Computed values

When migration of the O vacancy in BaNb<sub>2</sub>O<sub>6</sub> in #55 (ion charge: -2, path: the easiest that leads in all three directions) is calculated with r2SCAN on a learned potential's paths, the migration energy for three-dimensional diffusion is 0.68 eV.
We ran r2SCAN on a learned potential's paths on interstitial Ba (Ba<sub>i</sub>) diffusion in Ba<sub>2</sub>ZrTiO<sub>6</sub> in #225 (ion charge: 2, path: the easiest that leads in all three directions) and found that its migration energy for three-dimensional diffusion is 1.07 eV.
When migration of the Se vacancy in 2H-TaSe<sub>2</sub> (ion charge: -2, path: the easiest that leads in all three directions) is calculated with r2SCAN+rVV10 on a learned potential's paths, the migration energy for three-dimensional diffusion is 3.34 eV.
We ran r2SCAN on a learned potential's paths on Li migration by the vacancy mechanism in RbLiMo3O10 in Pnma (charge: 1, path: the easiest that leads in all three directions) and found that its migration energy for three-dimensional diffusion is 1.36 eV.